| Compound | Case | Functional | Remark | Result |
|---|---|---|---|---|
| amorphous Si3N4 with 4.3 NH2 and 4.3 NH per nm² | H2 adsorbed on a full inhibitor layer of CF3COOH (bound by CF3COOH + NH2* → C2O2F3* + NH3; 3.4 per nm²), 1.16 nm² cell | r²SCAN+rVV10 | one patch of a glass that a learned potential made; the slab has a lower form | change in the surface-normal dipole moment per cell on adsorption, positive if its positive end is on the vacuum side 0.01 e Å; zero-point energy (ZPE) contribution to the adsorption energy 0.05 eV; harmonic ΔS of adsorption at 250 °C and 1 bar -69 J/(mol K) |
| clean molybdenum (110) surface | pentakis(dimethylamido)tantalum adsorbed, 1.12 nm² cell | r²SCAN+rVV10 | the adsorbed molecule has a nearly broken bond | change in the surface-normal dipole moment per cell on adsorption, positive if its positive end is on the vacuum side 1.01 e Å; ΔΦ_ads -1.69 eV; zero-point energy (ZPE) contribution to the adsorption energy -0.10 eV; harmonic ΔS of adsorption at 250 °C and 1 bar -277 J/(mol K) |
| amorphous HfO2 with 6.7 OH per nm² | dichlorobis(cyclopentadienyl)hafnium adsorbed, 1.19 nm² cell | r²SCAN+rVV10 | one patch of a glass that a learned potential made | change in the surface-normal dipole moment per cell on adsorption, positive if its positive end is on the vacuum side 0.29 e Å; zero-point energy (ZPE) contribution to the adsorption energy 0.02 eV; harmonic ΔS of adsorption at 250 °C and 1 bar -187 J/(mol K) |
| amorphous TiO₂ with 4.1 OH per 100 Å² of surface | (cyclopentadienyl)tris(dimethylamido)hafnium adsorbed, 1.46 nm² cell | r²SCAN+rVV10 | one patch of a glass that a learned potential made; the adsorbed molecule has a nearly broken bond | change in the surface-normal dipole moment per cell on adsorption, positive if its positive end is on the vacuum side 0.28 e Å; zero-point energy (ZPE) contribution to the adsorption energy 0.15 eV; harmonic ΔS of adsorption at 250 °C and 1 bar -272 J/(mol K) |
| clean copper (111) surface | NH3 adsorbed on a full inhibitor layer of aniline (bound by aniline → C6H6N* + ½ H2; 5.4 per nm²), 1.48 nm² cell | r²SCAN+rVV10 | the reference surface relaxed to a lower form | change in the surface-normal dipole moment per cell on adsorption, positive if its positive end is on the vacuum side 0.10 e Å; ΔΦ_ads -0.13 eV; zero-point energy (ZPE) contribution to the adsorption energy 0.16 eV; harmonic ΔS of adsorption at 250 °C and 1 bar -163 J/(mol K) |
| clean ruthenium (0001) surface | H2O adsorbed on a full inhibitor layer of 3-hexyne (bound by hexyne → C6H9* + ½ H2; 3.2 per nm²), 1.57 nm² cell | r²SCAN+rVV10 | - | change in the surface-normal dipole moment per cell on adsorption, positive if its positive end is on the vacuum side 0.02 e Å; ΔΦ_ads -0.03 eV; zero-point energy (ZPE) contribution to the adsorption energy 0.10 eV; harmonic ΔS of adsorption at 250 °C and 1 bar -154 J/(mol K) |
| methylated a-SiO₂ representing SiOCH, with surface densities of 2.8 nm⁻² for Si-CH₃ and 1.4 nm⁻² for OH | dichlorodimethylsilane adsorbed, 1.45 nm² cell | r²SCAN+rVV10 | one patch of a glass that a learned potential made; the slab may have a lower form | change in the surface-normal dipole moment per cell on adsorption, positive if its positive end is on the vacuum side -0.22 e Å; zero-point energy (ZPE) contribution to the adsorption energy 0.02 eV; harmonic ΔS of adsorption at 250 °C and 1 bar -159 J/(mol K) |
| TiN (100), bare | thiophene adsorbed, 1.16 nm² cell | r²SCAN+rVV10 | - | change in the surface-normal dipole moment per cell on adsorption, positive if its positive end is on the vacuum side -0.33 e Å; ΔΦ_ads 0.49 eV; zero-point energy (ZPE) contribution to the adsorption energy -0.02 eV; harmonic ΔS of adsorption at 250 °C and 1 bar -191 J/(mol K) |